DFT (PBEsol) run on rhombohedral PbCdS2 (R-3m) finished: CBM effective mass = 0.23 m_0
PET-OMat-S (machine-learned potential) run on orthorhombic Fe2Pt3Ni3 (Pmm2), (001) biaxial strain, ε = +0.8% finished: volume = 13.2 Å3/atom
r²SCAN+D3(BJ) run on fluorite-type HgF2 finished: calculated direct gap Eg,dir = 1.676 eV
DFT (PBEsol) run on tetragonal Si2CGe (P-4m2) finished: formation energy from the elements = 0.28 eV/atom
PET-MAD-S 1.6 (machine-learned potential) run on orthorhombic Ti2W3 (Fmmm) finished: volume = 16.1 Å3/atom
DFT (PBEsol) run on triclinic Hf2Sn2SeS7 (P1), (001) biaxial strain, ε = +0.5% finished: strain energy per atom = 0.383 meV/atom, mean in-plane stress σ∥ (positive = tensile) = 0.678 GPa
DFT (PBEsol) run on rhombohedral Li2TaNbO6 (R3), (0001) biaxial strain, ε = +1% finished: calculated bandgap = 3.89 eV
DFT (PBEsol) run on orthorhombic BC2N (P2221), (010) biaxial strain, ε = -0.8% finished: longest center-to-vertex distance in the N coordination polyhedron = 1.576 Å, out-of-plane strain ε⊥ for the (010) orientation = 0.258 %